DFT results

Nb3Ga [P42/n, #86] | r2SCAN | net magnetic moment: 0.00 μB per atom
Ti2NbMo2 [R-3m, #166] | r2SCAN (remark: the magnetic order is undecided) | largest atomic moment: 0.14 μB | magnetisation: 0.05 T | size of the spin polarisation at Fermi level: 2 % | lead of parallel spins over the best other order: 1 meV per magnetic atom
LaCuSbO [P4/nmm, #129], (114) slab | r2SCAN | work function: 3.66 eV
CsCdAuS2 [Cmme, #67] | r2SCANh | formation energy: -0.91 eV per atom
ZnMnO3 [R3c], neutral O vacancy | r2SCAN | change of the net moment by a vacancy: 0.00 μB
Sc5ZrN6 [C2/m] | r2SCAN | surface energy of the lowest termination of the easiest face at the N-rich limit: 1.43 J/m² | work function of the lowest termination of the easiest face at the N-rich limit: 2.42 eV
Sm3Ga5O12 [Ia-3d, #230] | HSE06 (remark: 4f levels left out) | theoretical least direct gap: 5.11 eV
ScZnIn [P63mc, #186] | r2SCAN | volume: 20.1 Å³ per atom
CoMnO3 [R-3], neutral O vacancy, O-rich | r2SCAN | formation energy: 3.79 eV
Lu2Sn2O7 [Fd-3m, #227], (331) slab | r2SCAN (remark: may be polar) | surface energy: 1.52 J/m²
T2-V5SiB2, (103) slab | r2SCAN | surface energy: 3.39 J/m²
ordered In0.5Ga1.5O3 [Cm, #8] | r2SCAN, with faces that a learned potential relaxed and DFT didn't | formation energy of a 5 nm particle, from slabs that a learned potential relaxed and DFT didn't: -1.888 eV per atom
CaLa2WO7 [P21/c, #14] | HSE06 | theoretical least direct gap: 4.53 eV
LuVO3 perovskite, (121) slab | r2SCAN+U | surface energy: 1.50 J/m²
SrAu5 [P6/mmm, #191] | r2SCAN+rVV10 | bulk modulus: 113 GPa
Ti6O7 [C2/m, #12] | r2SCAN | formation energy: -2.91 eV per atom